SrCaSe2 (strontium calcium selenide) (R-3m, rhombohedral)
functional: the study of doping limits (r2SCAN+rVV10, against HSE06's band edges)
p-type doping limit above the VBM: -0.58 eV
depth of the n-type pinning level below the bottom of the conduction band: -1.27 eV

Mg3Ga3N5 (P2/m)
functional: the study of doping limits (r2SCAN, against HSE06's band edges)
p-type doping limit above the VBM: 1.41 eV
depth of the n-type pinning level below the bottom of the conduction band: 0.73 eV
minimum of the electron and hole doping limits: 0.73 eV

KZnP (potassium zinc phosphide) (P63/mmc, hexagonal)
functional: the study of doping limits (r2SCAN+rVV10, against HSE06's band edges)
p-type doping limit above the VBM: -0.98 eV
depth of the n-type pinning level below the bottom of the conduction band: -0.39 eV

ZrSn3O8 (Cmmm)
functional: the study of doping limits (r2SCAN, against HSE06's band edges)
p-type doping limit above the VBM: 0.77 eV